Simulation summary

Formula & System & Functional & Remark & Q_Bader of Mo (ground state) [e] & Bader charge on core-ionised Mo, counting the hole's positive charge [e] \\
\hline
clean Mo(110) & surface Mo atom (bonded to H and 10 Mo, and to C and Ru of the adsorbate; 0.1 Å above the adsorbate-free surface's top heavy atom) beside intact adsorbed (2,4-dimethylpentadienyl)(ethylcyclopentadienyl)ruthenium, adsorbed at a surface density of 0.89 × 10¹⁴ per cm² & r²SCAN on r²SCAN+rVV10 geometries & partly dissociated, with a bond stretched by over 18% & 0.16 & -0.28 \\